Simulation summary

Formula & Symmetry & System & Method & Remark & Result \\
\hline
beta-trisilicon tetranitride & - & point defect Ir$_\text{i}$, net magnetization 2 μB (q = +1), 1 μB (q = 0) & HISS & from an extrapolated curve; such barriers missed their lab check, and real ones can be far lower & E$_{b}$,p (classical, CC diagram, q = 0 before capture) 1.30 eV \\
alpha-quartz silicon(IV) oxide & - & point defect Pt$_\text{Si}$, net magnetization 1 μB (q = -3), 0 μB (q = -4) & DFT-HSE06 & one charge is never the lowest (negative U); an unsure charge correction; one vibration describes it poorly; such barriers missed their lab check, and real ones can be far lower & electron capture barrier E$_{b}$ (classical, CCD, initial charge state q = -3) 0.10 eV; Marcus barrier for conduction-band electron capture by the -3 charge state 0.09 eV \\
monoclinic hafnium(IV) oxide & - & point defect Be$_\text{Hf}$, total magnetic moment 0 μB for q = 0 and 1 μB for q = -1, metastable configuration at q = -1 & HISS & it has rearranged away from the named sites; the same atoms are lower as another defect; a lower electronic state was found; one charge is never the lowest (negative U); the carrier changes its orbital on the way; one vibration describes it poorly; the host also self-traps holes; such barriers missed their lab check, and real ones can be far lower & E$_{b}$,p (classical, CC diagram, q = -1 before capture) 0.66 eV; Marcus activation energy for hole capture by the defect in charge state -1 0.18 eV \\
zinc-blende SiGe & F-43m & interstitial H, an ordered alloy, net spin 0 μB at charge +1 and 1 μB at charge 0, in a metastable form at charge 0 & HISS & one charge is never the lowest (negative U); from an extrapolated curve; such barriers missed their lab check, and real ones can be far lower & electron capture barrier E$_{b}$ (classical, CCD, initial charge state q = +1) 0.32 eV; E$_{b}$,p (classical, CC diagram, q = 0 before capture) 1.12 eV \\
diamond cubic Si & Fd-3m & Ga on Si's site next to interstitial C, net spin 1 μB at charge 0 and 0 μB at charge -1, in a metastable form at charge 0 & DFT-r2SCAN & such barriers missed their lab check, and real ones can be far lower & electron capture barrier E$_{b}$ (classical, CCD, initial charge state q = 0) 0.18 eV; Marcus barrier for conduction-band electron capture by the 0 charge state 0.16 eV; Marcus activation energy for hole capture by the defect in charge state -1 0.40 eV \\
monoclinic zirconium(IV) oxide & - & point defect W$_\text{Zr}$, net magnetization 0 μB (q = +2), 1 μB (q = +1) & DFT-r2SCAN & the host also self-traps holes; such barriers missed their lab check, and real ones can be far lower & E$_{b}$,p (classical, CC diagram, q = +1 before capture) 0.86 eV; Marcus activation energy for hole capture by the defect in charge state +1 0.75 eV \\
beta-gallium sesquioxide & - & point defect N$_\text{O}$, at the O site with 3 Ga neighbors (average distance 1.91 Å), spin moment 1 μB in the +4 charge state and 0 μB in the +3 charge state & DFT-r2SCAN & it has rearranged away from the named sites; the same atoms are lower as another defect; one charge is never the lowest (negative U); the spin is unsure; from an extrapolated curve; such barriers missed their lab check, and real ones can be far lower & electron capture barrier E$_{b}$ (classical, CCD, initial charge state q = +4) 0.38 eV; Marcus barrier for conduction-band electron capture by the +4 charge state 0.27 eV \\
alpha-aluminum(III) oxide & #167 & point defect O$_\text{i}$, net magnetization 0 μB (q = 0), 1 μB (q = -1) & DD-r²SCAN & a lower electronic state was found; one charge is never the lowest (negative U); from an extrapolated curve; such barriers missed their lab check, and real ones can be far lower & electron capture barrier E$_{b}$ (classical, CCD, initial charge state q = 0) 0.01 eV; Marcus barrier for conduction-band electron capture by the 0 charge state 0.00 eV; Marcus activation energy for hole capture by the defect in charge state -1 0.14 eV \\